First-principles data

HfWO4 [P2_1, No. 4] | DFT (PBE) | lowest q = 0 optical phonon frequency ν_opt (minus sign if imaginary): 109.3 cm⁻¹
Nb5V2 [C2/m, No. 12] | DFT (PBEsol) | lowest q = 0 optical phonon frequency ν_opt (minus sign if imaginary): 128.2 cm⁻¹
rhombohedral graphite (C) [R-3m], sheet, 3 layers | rev-vdW-DF2 | lowest q = 0 optical phonon frequency ν_opt (minus sign if imaginary): 21.29 cm⁻¹
KCoMnAs2 [I-4m2, No. 119] | DFT (PBEsol) | lowest q = 0 optical phonon frequency ν_opt (minus sign if imaginary): 110.4 cm⁻¹
SnGe2N4 [P2_1/m, No. 11] | MACE-MPA-0+D3(BJ) (machine-learned potential) | lowest q = 0 optical phonon frequency ν_opt (minus sign if imaginary): 75.10 cm⁻¹
TaNbCTe [Imm2, No. 44] | PET-MAD-S 1.6 (machine-learned potential) | lowest q = 0 optical phonon frequency ν_opt (minus sign if imaginary): 78.24 cm⁻¹
Hf2Zr2C3N [R-3m] | PET-OMat-S (machine-learned potential) | lowest q = 0 optical phonon frequency ν_opt (minus sign if imaginary): 83.34 cm⁻¹
MnFeCo [P3m1, No. 156] | MEAM (force field) | lowest q = 0 optical phonon frequency ν_opt (minus sign if imaginary): 93.48 cm⁻¹
CeNi2SiGe [I4mm, No. 107] | PET-OMat-S (machine-learned potential) | lowest q = 0 optical phonon frequency ν_opt (minus sign if imaginary): 70.82 cm⁻¹
CoAgCu2 [P-6m2, No. 187] | EAM (force field) | lowest q = 0 optical phonon frequency ν_opt (minus sign if imaginary): 51.38 cm⁻¹
FePtNi [P3m1, No. 156] | EAM (force field) | lowest q = 0 optical phonon frequency ν_opt (minus sign if imaginary): 74.37 cm⁻¹
GaAlPSb [R3m, No. 160] | PET-OMat-S (machine-learned potential) | lowest q = 0 optical phonon frequency ν_opt (minus sign if imaginary): 56.06 cm⁻¹
Be2YTaSi2 [P-3m1, No. 164] | PET-OMat-S (machine-learned potential) | lowest q = 0 optical phonon frequency ν_opt (minus sign if imaginary): 147.2 cm⁻¹
MnCuZn2 [P4/mmm, No. 123] | DFT (PBE) | lowest q = 0 optical phonon frequency ν_opt (minus sign if imaginary): 126.2 cm⁻¹
TaWMo2Si8 [Cmm2, No. 35] | DFT (PBEsol) | lowest q = 0 optical phonon frequency ν_opt (minus sign if imaginary): 119.0 cm⁻¹
HfWN2 [P-6m2] | SevenNet-l3i5 (machine-learned potential) (remark: doubtful: it relaxed to a cell whose proportions differ from the given one's by over 8%) | lowest q = 0 optical phonon frequency ν_opt (minus sign if imaginary): 104.9 cm⁻¹
Sb6STe8 [C2/m, No. 12] | PET-OMat-S+D3(BJ) (machine-learned potential) | lowest q = 0 optical phonon frequency ν_opt (minus sign if imaginary): 35.27 cm⁻¹
CoB4 [Pnnm] | DFT (PBEsol) | lowest q = 0 optical phonon frequency ν_opt (minus sign if imaginary): 151.5 cm⁻¹
Si3C2Ge [I-4m2, No. 119] | DFT (PBE) | lowest q = 0 optical phonon frequency ν_opt (minus sign if imaginary): 118.4 cm⁻¹
InGaS2 [R3m] | DFT-LDA | lowest q = 0 optical phonon frequency ν_opt (minus sign if imaginary): 59.13 cm⁻¹
CoAg [P6_3/mmc, No. 194] | PET-OMat-S (machine-learned potential) | lowest q = 0 optical phonon frequency ν_opt (minus sign if imaginary): 55.47 cm⁻¹
Hf3Zr2S10 [C2/m, No. 12] | MACE-MPA-0+D3(BJ) (machine-learned potential) | lowest q = 0 optical phonon frequency ν_opt (minus sign if imaginary): 32.46 cm⁻¹
Fe3Co2Ni [Cmmm, No. 65] | MEAM (force field) (remark: doubtful: it relaxed to a cell whose proportions differ from the given one's by over 8%) | lowest q = 0 optical phonon frequency ν_opt (minus sign if imaginary): 61.02 cm⁻¹
Ta3Nb [Cmmm] | PET-OMAD-S (machine-learned potential) | lowest q = 0 optical phonon frequency ν_opt (minus sign if imaginary): 48.90 cm⁻¹
NbOBrI [C2] | PBE+D3(BJ) | lowest q = 0 optical phonon frequency ν_opt (minus sign if imaginary): 62.34 cm⁻¹
CoCuSi2 [Pmn2_1, No. 31] | MACE-MPA-0 (machine-learned potential) | lowest q = 0 optical phonon frequency ν_opt (minus sign if imaginary): 103.3 cm⁻¹
Li2CoTiO4 [C2/m] | DFT (PBE) | lowest q = 0 optical phonon frequency ν_opt (minus sign if imaginary): -73.61 cm⁻¹
SnSiC2 [P6_3mc, No. 186] | DFT (PBE) | lowest q = 0 optical phonon frequency ν_opt (minus sign if imaginary): 81.46 cm⁻¹ | mean clamped-ion dielectric constant: 8.443
NiCo2Ge2 [P3m1] | DFT-LDA | lowest q = 0 optical phonon frequency ν_opt (minus sign if imaginary): 98.65 cm⁻¹
TaNbN2 [Cmc21] | DFT (PBEsol) | lowest q = 0 optical phonon frequency ν_opt (minus sign if imaginary): 187.1 cm⁻¹
Ag2Ti2SiGe [Pmn2_1, No. 31] | PET-OMat-S (machine-learned potential) | lowest q = 0 optical phonon frequency ν_opt (minus sign if imaginary): 71.14 cm⁻¹
Co3Au [Pm-3m, No. 221] | MACE-MPA-0 (machine-learned potential) | lowest q = 0 optical phonon frequency ν_opt (minus sign if imaginary): 64.53 cm⁻¹